r²SCAN predicts that TaNi14Zn (P4/mmm) has a spontaneous magnetization of 0.47 T and an electron spin polarisation at εF of -74 %.
r2SCAN+U gives K2NaMnF6 (I4/mmm) an E_form of -3.02 eV per atom.
r2SCAN+rVV10 predicts that C6H2Br2N2O (P2_12_12_1) has an average Bader volume of C of 9.4 Å^3, an average Bader volume of H of 6.4 Å^3, an average Bader volume of O of 12.3 Å^3, an average Bader volume of N of 14.7 Å^3 and an average Bader volume of Br of 33.6 Å^3.
r²SCAN predicts that WCoRu2 (P4/mmm) has a real part of the dielectric constant at a wavelength of 633 nm of -4.6 and an imaginary permittivity ε″ at 633 nm of 51.
r2SCAN+rVV10 predicts that C4H9NO4S (Pc) has a minimum H–N interatomic distance of 1.03 Å, a minimum H–O interatomic distance of 1.04 Å, a minimum C–H interatomic distance of 1.09 Å, a minimum C–O interatomic distance of 1.22 Å and a minimum C–S interatomic distance of 1.80 Å.
r2SCAN+rVV10 gives KGaSe2 (C2/c) a distance to the convex hull of 0.0 meV per atom, a cohesive energy of 3.47 eV per atom and a density of 3.96 g/cm³.
r2SCAN+rVV10 gives C28H14F10N4 (P-1) an electron band mass of 4.30 m0.
r2SCAN+U gives PtCrSbO6 (P4_2nm) a Cr spin moment magnitude (with SOC) of 2.41 μ_B.
r²SCAN gives ZrMoN2 (Pnma) a DOS at the Fermi level of 0.29 per eV per atom.
r²SCAN predicts that Ti7S12 (P-1) has a stiffness coefficient c11 of 159 GPa, a stiffness coefficient c12 of 34.5 GPa, a stiffness coefficient c13 of 26.7 GPa, a stiffness coefficient c22 of 159 GPa, a stiffness coefficient c23 of 29.4 GPa and a stiffness coefficient c33 of 92.1 GPa.
r²SCAN gives Dy3S4 (I-43d) an average Bader volume of Dy of 15.4 Å^3 and an average Bader volume of S of 24.0 Å^3.
r2SCAN+rVV10 gives RbK3Cu2As2 (Pm) a hole mass mh at 12 degrees from [101] of 2.9 m0, a hole mass along the b-axis of 3.0 m0 and a hole mass mh at 16 degrees from [10−1] of 6.7 m0.